| Formula | Symmetry | Method | Result |
|---|---|---|---|
| Au$_{8}$SnSb$_{6}$ (gold tin antimonide) | P$\bar{1}$ | DFT (r2SCAN) | n(Sb 5s) per atom summed over filled states 1.8; Sb 5s-band center vs. E$_{F}$ (occupied states) -9.48 eV; n(Sb 5p) per atom summed over filled states 3.4; Sb 5p-band center vs. E$_{F}$ (occupied states) -3.44 eV |
| ZrGeAs | Pnma | DFT (r2SCAN) | n(Zr 4d) per atom summed over filled states 3.1; Zr 4d-band center vs. E$_{F}$ (occupied states) -2.40 eV; n(Ge 4s) per atom summed over filled states 1.4; Ge 4s-band center vs. E$_{F}$ (occupied states) -8.39 eV; n(Ge 4p) per atom summed over filled states 2.7; n(As 4s) per atom summed over filled states 1.6 |
| PtPS | Pbcn | r²SCAN+rVV10 | n(Pt 5d) per atom summed over filled states 8.8; centroid of the occupied Pt 5d PDOS (E$_{VBM}$ = 0) -3.05 eV; n(P 3p) per atom summed over filled states 3.3; centroid of the occupied P 3p PDOS (E$_{VBM}$ = 0) -4.91 eV; n(S 3p) per atom summed over filled states 4.4; centroid of the occupied S 3p PDOS (E$_{VBM}$ = 0) -3.98 eV |
| PdCu$_{4}$Ga intermetallic | P$\bar{3}$m1 | DFT (r2SCAN) | n(Pd 4d) per atom summed over filled states 9.4; Pd 4d-band center vs. E$_{F}$ (occupied states) -3.42 eV; n(Cu 3d) per atom summed over filled states 9.8; Cu 3d-band center vs. E$_{F}$ (occupied states) -3.03 eV; n(Ga 4s) per atom summed over filled states 1.3; Ga 4s-band center vs. E$_{F}$ (occupied states) -7.35 eV |
| Tl₃Ba₂USe₆ (thallium barium uranium selenide) | C2/m, #12 | r²SCAN+rVV10 | n(U 5f) per atom summed over filled states 2.8; centroid of the occupied U 5f PDOS (E$_{VBM}$ = 0) -0.55 eV; n(Se 4p) per atom summed over filled states 4.7; centroid of the occupied Se 4p PDOS (E$_{VBM}$ = 0) -1.53 eV |
| Ho$_{3}$Cu$_{4}$Sn$_{4}$ intermetallic | Immm | DFT (r2SCAN) | n(Ho 5d) per atom summed over filled states 2.3; Ho 5d-band center vs. E$_{F}$ (occupied states) -2.45 eV; n(Cu 3d) per atom summed over filled states 9.7; Cu 3d-band center vs. E$_{F}$ (occupied states) -3.22 eV; n(Sn 5s) per atom summed over filled states 1.4; Sn 5s-band center vs. E$_{F}$ (occupied states) -7.97 eV |
| Zr2Ti2Co2In5 | P2/m | DFT (r2SCAN) | n(Zr 4d) per atom summed over filled states 3.2; Zr 4d-band center vs. E$_{F}$ (occupied states) -2.29 eV; n(Ti 3d) per atom summed over filled states 2.9; Ti 3d-band center vs. E$_{F}$ (occupied states) -1.68 eV; n(Co 3d) per atom summed over filled states 7.8; Co 3d-band center vs. E$_{F}$ (occupied states) -2.32 eV |
| PdNi$_{3}$Ti$_{2}$ZrAs$_{4}$ | Pm | DFT (r2SCAN) | n(Zr 4d) per atom summed over filled states 3.2; Zr 4d-band center vs. E$_{F}$ (occupied states) -3.01 eV; n(Ti 3d) per atom summed over filled states 2.9; Ti 3d-band center vs. E$_{F}$ (occupied states) -2.36 eV; n(Ni 3d) per atom summed over filled states 8.9; Ni 3d-band center vs. E$_{F}$ (occupied states) -2.32 eV |
| MnNi$_{3}$Na$_{6}$Sb$_{2}$O$_{12}$ | P2 | r²SCAN+U | n(Sb 5p) per atom summed over filled states 1.1; centroid of the occupied Sb 5p PDOS (E$_{VBM}$ = 0) -5.86 eV; n(O 2p) per atom summed over filled states 5.2; centroid of the occupied O 2p PDOS (E$_{VBM}$ = 0) -3.70 eV |
| Na2CeScCl8 | P2/m | r²SCAN+U | n(Ce 5d) per atom summed over filled states 1.5; n(Ce 4f) per atom summed over filled states 1.2; centroid of the occupied Ce 4f PDOS (E$_{VBM}$ = 0) -0.19 eV; n(Sc 3d) per atom summed over filled states 1.4; n(Cl 3p) per atom summed over filled states 5.5; centroid of the occupied Cl 3p PDOS (E$_{VBM}$ = 0) -2.88 eV |
| Ba$_{3}$Ag$_{4}$Sn$_{4}$ intermetallic | Immm | DFT (r2SCAN) | n(Sn 5p) per atom summed over filled states 3.5; Sn 5p-band center vs. E$_{F}$ (occupied states) -1.82 eV |
| HfNbAg$_{2}$Ge$_{4}$ (hafnium niobium silver germanide) | P4mm | DFT (r2SCAN) | n(Hf 5d) per atom summed over filled states 3.3; Hf 5d-band center vs. E$_{F}$ (occupied states) -2.67 eV; n(Nb 4d) per atom summed over filled states 4.4; Nb 4d-band center vs. E$_{F}$ (occupied states) -2.57 eV; n(Ag 4d) per atom summed over filled states 9.8; Ag 4d-band center vs. E$_{F}$ (occupied states) -5.36 eV |
| MnCuTlTe$_{2}$Se | P2$_{1}$/m | r²SCAN+rVV10 | n(Tl 6s) per atom summed over filled states 1.9; Tl 6s-band center vs. E$_{F}$ (occupied states) -5.08 eV; n(Tl 6p) per atom summed over filled states 1.1; n(Cu 3d) per atom summed over filled states 9.8; Cu 3d-band center vs. E$_{F}$ (occupied states) -2.69 eV; n(Mn 3d) per atom summed over filled states 5.4 |
| Al$_{2}$SiO$_{5}$ | Pnnm | DFT (r2SCAN) | n(Al 3p) per atom summed over filled states 0.7; centroid of the occupied Al 3p PDOS (E$_{VBM}$ = 0) -4.01 eV; n(Si 3p) per atom summed over filled states 0.9; centroid of the occupied Si 3p PDOS (E$_{VBM}$ = 0) -4.74 eV; n(O 2p) per atom summed over filled states 5.2; centroid of the occupied O 2p PDOS (E$_{VBM}$ = 0) -3.00 eV |
| EuSr$_{2}$TeO$_{6}$ | P2$_{1}$/c | DFT (r2SCAN) | n(Eu 5d) per atom summed over filled states 1.0; Eu 5d-band center vs. E$_{F}$ (occupied states) -5.85 eV; n(Eu 4f) per atom summed over filled states 6.7; Eu 4f-band center vs. E$_{F}$ (occupied states) -0.22 eV; n(Te 5s) per atom summed over filled states 0.8; Te 5s-band center vs. E$_{F}$ (occupied states) -12.36 eV |
| MnFe3Ga2 | C2/c | DFT (r2SCAN) | n(Mn 3d) per atom summed over filled states 5.8; Mn 3d-band center vs. E$_{F}$ (occupied states) -2.02 eV; n(Fe 3d) per atom summed over filled states 6.8; Fe 3d-band center vs. E$_{F}$ (occupied states) -2.17 eV; n(Ga 4s) per atom summed over filled states 1.2; Ga 4s-band center vs. E$_{F}$ (occupied states) -7.45 eV |
| ZrCuInGa intermetallic | Pmmm | DFT (r2SCAN) | n(Zr 4d) per atom summed over filled states 3.3; Zr 4d-band center vs. E$_{F}$ (occupied states) -2.05 eV; n(Cu 3d) per atom summed over filled states 9.7; Cu 3d-band center vs. E$_{F}$ (occupied states) -2.91 eV; n(In 5s) per atom summed over filled states 1.1; In 5s-band center vs. E$_{F}$ (occupied states) -6.09 eV |
| Mg$_{6}$Ni$_{2}$Ag intermetallic | Immm | DFT (r2SCAN) | n(Ni 3d) per atom summed over filled states 9.2; Ni 3d-band center vs. E$_{F}$ (occupied states) -1.70 eV; n(Ag 4d) per atom summed over filled states 9.9; Ag 4d-band center vs. E$_{F}$ (occupied states) -5.43 eV |
| LaNi2Cu | R-3m | DFT (r2SCAN) | n(La 5d) per atom summed over filled states 2.6; La 5d-band center vs. E$_{F}$ (occupied states) -2.80 eV; n(La 4f) per atom summed over filled states 0.3; La 4f-band center vs. E$_{F}$ (occupied states) -1.97 eV; n(Ni 3d) per atom summed over filled states 8.9; Ni 3d-band center vs. E$_{F}$ (occupied states) -1.77 eV |
| Rb2FeCrSe4 | Fddd | r²SCAN+rVV10 | n(Rb 4p) per atom summed over filled states 6.0; centroid of the occupied Rb 4p PDOS (E$_{VBM}$ = 0) -11.07 eV; n(Fe 3d) per atom summed over filled states 6.4; centroid of the occupied Fe 3d PDOS (E$_{VBM}$ = 0) -3.35 eV; n(Cr 3d) per atom summed over filled states 4.9; centroid of the occupied Cr 3d PDOS (E$_{VBM}$ = 0) -2.26 eV |
| Nb10Mo | C2/m | DFT (r2SCAN) | n(Nb 4d) per atom summed over filled states 4.2; Nb 4d-band center vs. E$_{F}$ (occupied states) -1.70 eV; n(Mo 4d) per atom summed over filled states 5.3; Mo 4d-band center vs. E$_{F}$ (occupied states) -1.87 eV |
| wolframite-type MoMgO$_{4}$ | - | DFT (r2SCAN) | n(Mo 4d) per atom summed over filled states 3.3; centroid of the occupied Mo 4d PDOS (E$_{VBM}$ = 0) -4.14 eV; n(O 2p) per atom summed over filled states 4.9; centroid of the occupied O 2p PDOS (E$_{VBM}$ = 0) -2.34 eV |
| CaPd$_{6}$Zn$_{5}$ intermetallic | Cmmm | DFT (r2SCAN) | n(Pd 4d) per atom summed over filled states 9.6; Pd 4d-band center vs. E$_{F}$ (occupied states) -3.24 eV; n(Zn 3d) per atom summed over filled states 10; Zn 3d-band center vs. E$_{F}$ (occupied states) -7.47 eV |
| ScPd$_{6}$Zn$_{5}$ intermetallic | Cmmm | DFT (r2SCAN) | n(Sc 3d) per atom summed over filled states 1.9; Sc 3d-band center vs. E$_{F}$ (occupied states) -3.03 eV; n(Pd 4d) per atom summed over filled states 9.5; Pd 4d-band center vs. E$_{F}$ (occupied states) -3.48 eV; n(Zn 3d) per atom summed over filled states 10; Zn 3d-band center vs. E$_{F}$ (occupied states) -7.53 eV |
| CaGa$_{2}$Al$_{4}$ intermetallic | P4$_{2}$/mnm | DFT (r2SCAN) | n(Ga 4s) per atom summed over filled states 1.1; Ga 4s-band center vs. E$_{F}$ (occupied states) -6.75 eV; n(Ga 4p) per atom summed over filled states 2.6; Ga 4p-band center vs. E$_{F}$ (occupied states) -3.27 eV; n(Al 3p) per atom summed over filled states 2.1; Al 3p-band center vs. E$_{F}$ (occupied states) -4.24 eV |
| Sr$_{6}$AgZn intermetallic | I4/mmm | DFT (r2SCAN) | n(Ag 4d) per atom summed over filled states 9.9; Ag 4d-band center vs. E$_{F}$ (occupied states) -4.76 eV; n(Zn 3d) per atom summed over filled states 10; Zn 3d-band center vs. E$_{F}$ (occupied states) -7.20 eV |
| C$_{15}$H$_{11}$IO$_{4}$ | P$\bar{1}$ | r²SCAN+rVV10 | n(I 5p) per atom summed over filled states 4.9; centroid of the occupied I 5p PDOS (E$_{VBM}$ = 0) -1.54 eV |
| corderoite (Hg$_{3}$S$_{2}$Cl$_{2}$) | - | r²SCAN+rVV10 | n(Hg 5d) per atom summed over filled states 9.9; centroid of the occupied Hg 5d PDOS (E$_{VBM}$ = 0) -5.54 eV; n(S 3p) per atom summed over filled states 4.7; centroid of the occupied S 3p PDOS (E$_{VBM}$ = 0) -2.12 eV; n(Cl 3p) per atom summed over filled states 5.7; centroid of the occupied Cl 3p PDOS (E$_{VBM}$ = 0) -1.46 eV |
| K$_{2}$Tl$_{2}$IrO$_{6}$ (potassium thallium iridium oxide) | C2/m | DFT (r2SCAN) | n(Ir 5d) per atom summed over filled states 6.5; Ir 5d-band center vs. E$_{F}$ (occupied states) -3.89 eV; n(O 2p) per atom summed over filled states 4.9; O 2p-band center vs. E$_{F}$ (occupied states) -3.63 eV |
| Ti$_{4}$TaN$_{4}$ (titanium tantalum nitride) | I4/m | DFT (r2SCAN) | n(Ti 3d) per atom summed over filled states 2.6; Ti 3d-band center vs. E$_{F}$ (occupied states) -3.31 eV; n(Ta 5d) per atom summed over filled states 3.6; Ta 5d-band center vs. E$_{F}$ (occupied states) -3.10 eV; n(N 2p) per atom summed over filled states 4.2; N 2p-band center vs. E$_{F}$ (occupied states) -5.62 eV |
| RbKBeBr$_{4}$ (rubidium potassium beryllium bromide) | P2$_{1}$/m | r²SCAN+rVV10 | n(Rb 4p) per atom summed over filled states 6.0; centroid of the occupied Rb 4p PDOS (E$_{VBM}$ = 0) -9.18 eV; n(K 3p) per atom summed over filled states 6.0; centroid of the occupied K 3p PDOS (E$_{VBM}$ = 0) -11.82 eV; n(Br 4p) per atom summed over filled states 5.5; centroid of the occupied Br 4p PDOS (E$_{VBM}$ = 0) -1.18 eV |
| BaPt$_{2}$In$_{2}$ intermetallic | I4/mmm | DFT (r2SCAN) | n(Ba 5p) per atom summed over filled states 6.0; Ba 5p-band center vs. E$_{F}$ (occupied states) -13.75 eV; n(Pt 5d) per atom summed over filled states 9.2; Pt 5d-band center vs. E$_{F}$ (occupied states) -2.87 eV; n(In 5s) per atom summed over filled states 1.3; In 5s-band center vs. E$_{F}$ (occupied states) -5.94 eV |